First-principles data

An interstitial Ti atom (Ti_{i}) in orthorhombic HfO2 (Pca21) was studied in DD-RSH-CAM (remark: a lower state may be missing; this method missed its lab check on levels), where its PL FWHM (300 K, electron capture, initial charge +4) equals 0.75 eV.
Within DD-RSH-CAM, a Ti atom occupying an Al lattice site (TiAl) in monoclinic ordered Sc0.125Al0.875N (Cm) (atomically ordered alloy, substitution at the 2a Wyckoff site, 4 neighbouring N atoms, average site–N distance 1.91 Å) (remark: this method missed its lab check on levels) is found to have an emission FWHM at 300 K for hole capture in charge state 0 of 0.69 eV.